When Ga3N2P (11-20) (space group P3m1) (6.8 Å thick) is calculated with SevenNet-0 (machine-learned potential), the surface energy is 0.42 J/m2.

When the (010) surface of Bi3SbSe6 (space group P21/m) (4.1 Å film) is calculated with DFT-PBEsol, the surface energy is 0.26 J/m2.